DFT results

formula & space group & method & remark & mean electron mass [electron masses] \\
\hline
Pb$_3$S$_2$Se & Immm & r2SCAN & doubtful & 0.17 \\